Calculated properties

formula, space group, case, method, remark, result, experimental value
ordered In0.4Al0.6As, No. 5, "V_As^{×} (site 3 of 3), relative to the pure elements, supercell of 40 atoms", DFT (PBE), -, formation energy 3.53 eV, -
Al4Sb2AsP, P-42m, -, WC, -, volume 25.6 Å³ per atom, -
ordered W0.5Mo0.5TeS, -, 2D slab, optB88-vdW, -, density of states within about 0.4 eV of the Fermi level 0.261 states/eV per atom; energy of mixing from WMoTe4 and WMoS4 as such sheets -72.93 meV/atom, -
BiSbS3, No. 5, -, HSE06+D3(BJ), -, computed widest gap near the Fermi level 1.365 eV; computed gap between filled and empty levels 1.365 eV, -
ordered InP0.5Sb0.5, No. 156, -, PET-OMAD-S (machine-learned potential), -, elastic constant C44 17.89 GPa; Poisson's ratio (Hill average) 0.314; longitudinal speed of sound in a polycrystal 3.830 km/s; transverse speed of sound in a polycrystal 1.994 km/s; elastic Debye temperature 214.4 K, -
(100) Co2Pd surface, No. 71, 3.9 Å thick film, vdW-DF, doubtful: it includes the strain energy of another functional's geometry, surface energy 1.93 J/m², -
TaSiC2, No. 156, -, DFT (PBE), -, formation energy 0.07 eV per atom, -
NbVN2, Pmm2, "neutral N interstitial, 32-atom cell", DFT (PBEsol), -, density of states within about 0.4 eV of the Fermi level 0.198 states/eV per atom, -
(100) potassium chloroaurate surface, No. 140, 7.1 Å thick film, DFT (LDA), -, ionization energy 7.11 eV, -
TiFeO3, No. 161, -, DFT (PBE), -, largest spin moment on one atom 3.285 μB, "TiFeO3 (ilmenite, R-3): ordered moment 4 μB (for Fe)"
Co2ZrSi2, I4/mmm, -, DFT (LDA), doubtful: it includes the strain energy of another functional's geometry, formation energy -0.85 eV per atom, -
ordered SrSe0.75S0.25, No. 221, -, DFT (PBEsol), -, density 4.421 g/cm³; mean distance to the nearest neighbour 3.075 Å; lattice constant a 6.151 Å; mean distance from Se to its 6 nearest neighbours 3.075 Å; mean distance from S to its 6 nearest neighbours 3.075 Å, -